Calculated properties

We ran r2SCAN on an O atom (bonded to 3 Ga; 2.42 Å from the defect) at interstitial H (charge -1; as a hydroxyl; nearest metals Ga at 2.4 Å, In at 2.4 Å, Ga at 2.5 Å, Zn at 2.6 Å and Ga at 2.7 Å) in amorphous In-Ga-Zn oxide (In:Ga:Zn = 1:4:1) (remark: such values missed their lab check; a learned potential made the glass; metals trap two of the electrons, and in HSE06 such forms are almost never as stable as charge +1) and found that its ¹⁷O NMR quadrupolar coupling parameter C_Q is 5.13 MHz and its η$_{Q}$ is 0.24. When the reaction Hf(N(CH3)2)4(NH2)* → Hf(HN(CH3)2)(N(CH3)2)3(NH)* on Hf/N-terminated HfN(100) is calculated with harmonic transition-state theory on rev-vdW-DF2 (remark: this method missed its lab check on barriers), the log10 of the forward rate coefficient in s⁻¹ at 200 °C is 1.4, the log10 of the forward rate coefficient in s⁻¹ at 300 °C is 3.2, the log10 of the forward rate coefficient in s⁻¹ at 400 °C is 4.5 and the log10 of the reverse rate constant in s⁻¹ at 300 °C is 4.2. We ran optB86b-vdW on r2SCAN geometries on interstitial Ga in TaB2 (space group P6/mmm) (remark: not checked against measurements; it pushes an atom of B off its site) and found that its solution energy of Ga relative to bulk Ga is 8.37 eV. When the reaction MoH2(Cp)* → MoH2* + (Cp)* on Mo/Si-terminated tetragonal MoSi2(110) is calculated with optB88-vdW//rev-vdW-DF2 (remark: the same calculation in rev-vdW-DF2 missed its lab check), the transition-state energy relative to the adsorbed reactant is 1.76 eV. We ran r2SCAN+rVV10 on CuBiP$_{2}$Se$_{6}$ monolayer, CuInP$_{2}$S$_{6}$ structure type (uniform polarization reversal at fixed lattice) (remark: not checked against measurements) and found that its ferroelectric reversal barrier is 74.20 meV per 10-atom cell. When an O atom (bonded to 1 In and 2 Ga; 3.72 Å from the defect) at interstitial H (charge -1; as a hydroxyl; nearest metals Ga at 2.3 Å, In at 2.7 Å, In at 2.8 Å, In at 3.1 Å and Ga at 3.2 Å) in a-In–Ga–Zn–O with cation ratio In:Ga:Zn = 2:3:1 is calculated with r2SCAN (remark: not checked against measurements; a learned potential made the glass; it may ionize in a larger cell; metals trap two of the electrons, and in HSE06 such forms are almost never as stable as charge +1; without the cell's charged background, about 0.2 eV higher per unit of positive charge; with the core hole its sign may differ), the initial-state contribution to the O 1s binding energy shift from the average over O atoms in the defect-free film is 0.30 eV and the O 1s binding energy shift without final-state effects, relative to the same atom in the absence of the defect is 0.36 eV. When H_i in a-InGaZnO$_{4}$ (quench rate 270 K/ps) (mean over 6 sites with 1 In + 2 Zn around the hydroxyl's O, Fermi level at the conduction band minimum, against ½H2) is calculated with HSE06 (remark: a learned potential made the glass; not checked against measurements), the charged-state formation energy (q = +1) is -0.88 eV. We ran HSE06 on a regular Ge-Ge bond with added N near the interface of GeO$_{2}$ on Ge(001) (1.1 Å into the Ge from interface 1) (remark: one site in one model; not checked against measurements) and found that its N binding energy at fixed charge state q = 0 (free-atom reference, positive = bound) is 3.34 eV. We ran r2SCAN on a Zn atom (bonded to 5 O; 2.75 Å from the defect) at interstitial H (charge -1; as H on metal; nearest metals Zn at 1.7 Å, Ga at 1.8 Å, Zn at 2.6 Å, Ga at 2.7 Å and Zn at 2.7 Å) in amorphous gallium zinc oxide with an atomic Ga:Zn ratio of 1:1 (remark: not checked against measurements; a learned potential made the glass; usually not the lowest form at this charge; without the cell's charged background, about 0.2 eV higher per unit of positive charge; with the core hole its sign may differ) and found that its initial-state contribution to the Zn 1s binding energy shift from the average over Zn atoms in the defect-free film is 0.13 eV and its Zn 1s binding energy shift without final-state effects, relative to the same atom in the absence of the defect is 0.03 eV. When gaseous CoCp(py) (name: (cyclopentadienyl)(pyridine)cobalt) is calculated with G0W0@ωB97X-D3(BJ)//ωB97X-D3(BJ) (remark: not checked against measurements), the binding energy of the occupied level numbered 19 from the HOMO, degenerate sets counted once is 13.7 eV, the binding energy of the occupied level numbered 20 from the HOMO, degenerate sets counted once is 14.4 eV, the binding energy of the occupied level numbered 21 from the HOMO, degenerate sets counted once is 15.1 eV, the binding energy of the occupied level numbered 22 from the HOMO, degenerate sets counted once is 15.6 eV, the binding energy of the occupied level numbered 23 from the HOMO, degenerate sets counted once is 16.5 eV and the binding energy of the occupied level numbered 24 from the HOMO, degenerate sets counted once is 16.8 eV. When a Cl atom (in ClH2Si; bonded to Si, and to Cu of the surface) of reacted SiH2Cl2 (split into ClH2Si (on Cu and O) and Cl (on Cu)) on pristine Cu$_{2}$O(111) (coverage 0.81 per nm²) is calculated with PBEsol ΔSCF on r2SCAN+rVV10 geometries (remark: its lab check passed, but had no case like this; another termination may be more stable; the surface is metastable, as it has a lower form; includes a rearrangement of the slab; other products may be lower), the BE(Cl 2p3/2) relative to E$_{vac}$ of the surface prior to adsorption (single-line experimental calibration) is 205.31 eV. When an O atom (bonded to 2 Ga and 1 Zn; 2.80 Å from the defect) at an O vacancy (charge 0; the missing O was bonded to 3 Ga and 1 Zn; nearest metals Ga at 1.6 Å, Ga at 1.7 Å, Ga at 2.1 Å, Zn at 2.4 Å and Ga at 3.1 Å) in amorphous gallium zinc oxide with an atomic Ga:Zn ratio of 1:2 is calculated with HSE06 on r2SCAN geometries (remark: such values missed their lab check; a learned potential made the glass), the ¹⁷O NMR quadrupolar coupling parameter C_Q is 5.05 MHz. We ran rev-vdW-DF2 on an ordered monolayer of the alcohol C12H26O (R-OH → RO* + H*, R = dodecyl, H* on a surface anion) on bare RuO2(110) (3.4 molecules per nm², 2 per cell) (remark: r2SCAN+rVV10's magnetism here may be an artefact; without spin, though the layer may be magnetic) and found that its number of gauche defects in the tails is 0 per cell, its average number of bonds between adsorbate and surface, N$_{b}$ is 1 per molecule and its mean bonding distance between oxygen in the molecule and ruthenium in the surface is 1.96 Å. We ran r2SCAN + Kubo-Greenwood on PBEsol geometries on structurally amorphous Co$_{20}$Si$_{80}$ (melt-quenched, begun with parallel moments, atoms at rest) (remark: the same calculation in PBEsol missed its lab check on glasses; such Si-rich glasses come out far too low; not fully relaxed; this functional tends to overestimate metals' moments; a learned potential made the glass) and found that its channel-resolved ρ$_{0}$, spin parallel to the initial moments is 450 μΩ cm and its residual resistivity of the spin channel antiparallel to the starting moments is 460 μΩ cm. We ran HSE06 on an aluminum vacancy defect next to arsenic-site tellurium in B3 aluminium arsenide (in its lowest form at each charge) (remark: the spin is unsure; not checked against measurements) and found that its (0/-1) charge transition level above the VBM at -1.5% hydrostatic volume change is 0.720 eV, its (0/-1) charge transition level above the VBM at +1.5% hydrostatic volume change is 0.763 eV, its E$_{v}$-referenced 0/-1 charge-state transition energy at +2% biaxial strain in the (001) plane, most favourable orientation is 0.672 eV, its (0/-1) charge transition level above the VBM at -1% strain under uniaxial stress along [110], most favorable defect orientation is 0.670 eV and its (0/-1) charge transition level above the VBM at +1% strain under uniaxial stress along [110], most favorable defect orientation is 0.720 eV. We ran rev-vdW-DF2 on solid Rh(C9H15O2)3 (C9H15O2 has SMILES CCCCC(C(C)=O)=C(C)[O-]) (molecular crystal, space group P-1, 2 formula units per primitive cell, hypothetical packing copied from the Co analogue) and found that its average rhodium–oxygen bond length is 1.996 Å, its shortest non-bonded C...H distance between molecules is 2.63 Å, its shortest non-bonded O...H distance between molecules is 2.37 Å and its intermolecular d$_{min}$(H···H) is 2.15 Å. When selenium-doped In$_{2}$O$_{3}$ (Ia-3) containing 9.5×10²⁰ cm⁻³ of substitutional Se_O (2.08% of that sublattice) (periodic array of neutral dopants, at the undoped r2SCAN lattice, no spin-orbit coupling) is calculated with HSE06 on r2SCAN geometries (remark: not checked against measurements), the number of itinerant carriers in the host bands per dopant is 0.00 and the calculated undoped host band gap is 2.587 eV. When the band of the symmetric C-H stretch of CH3 bonded to N (6 modes per cell) at the reacting site after the step Hf(NMe2)4 → Hf(NMe2)3* + NMe2* on clean AlN(10$\bar{1}$0) slab (0.9 nm² cell) is calculated with r2SCAN+rVV10 (remark: the product may have lower forms), the intensity-weighted mean harmonic frequency is 2933 cm⁻¹, the fundamental frequency in the Morse oscillator model is 2801 cm⁻¹ and the vibrational wavenumber in the harmonic approximation with hydrogen exchanged for deuterium is 2110 cm⁻¹. We ran LAK on r2SCAN geometries on an O atom (bonded to 2 Ga and 1 Zn; 3.86 Å from the defect) at interstitial H (charge -1; as a hydroxyl; nearest metals Zn at 2.4 Å, In at 2.6 Å, Ga at 2.6 Å, Ga at 2.6 Å and Zn at 2.7 Å) in a-In–Ga–Zn–O with cation ratio In:Ga:Zn = 1:3:6 (remark: such values missed their lab check; a learned potential made the glass; metals trap two of the electrons, and in HSE06 such forms are almost never as stable as charge +1) and found that its ¹⁷O NMR quadrupolar coupling parameter C_Q is 4.88 MHz. When diffusion of the pair of substitutional Sn and a vacancy on Cu sites along the (112)[1-10] symmetric tilt grain boundary in θ-CuAl2 is calculated with PBEsol (remark: not checked against measurements; the defect's lowest form includes an antisite, and might come apart), the E$_{seg}$ relative to the same defect in bulk CuAl$_{2}$ (negative = bound) is -0.72 eV. When iridium-site zinc in tetragonal iridium dioxide (space group P4$_{2}$/mnm) is calculated with r2SCAN (remark: not checked against measurements), the solution energy of Zn relative to bulk Zn and bulk Ir is -0.86 eV. We ran PBEsol ΔSCF on r2SCAN+rVV10 geometries on an O atom (bonded to H and O, and to Zr of the surface; donating an H bond to O) of intact adsorbed H2O2 on hydroxylated monoclinic ZrO2(-111), with 4.5 bridging OH per nm² (coverage 0.75 per nm²) (remark: its lab check passed, but had no case like this; at best metastable, as a reacted form is lower; a bond of the surface opens; less sure, as electrons probably drifted into a level that the hole pulls down) and found that its BE(O 1s) relative to E$_{vac}$ of the surface prior to adsorption (single-line experimental calibration) is 538.04 eV and its O 1s core-level shift with respect to the substrate line is 3.21 eV. We ran HSE06 on an interstitial O$_{2}$ in amorphous InGaZnO_x (In:Ga:Zn = 2:1:3) (remark: a learned potential made the glass; not checked against measurements, and a related check on crystals missed) and found that its SD of ε(0/-1) over sites next to voids is 0.30 eV and its SD of ε(-1/-2) over sites next to voids is 0.34 eV. We ran PBEsol + Boltzmann transport on rock salt niobium(IV) carbide (remark: the same calculation in r2SCAN missed its lab check) and found that its phonon-limited electrical resistivity at 295 K is 17.9 μΩ cm and its phonon-limited electrical resistivity at 373 K is 23.8 μΩ cm.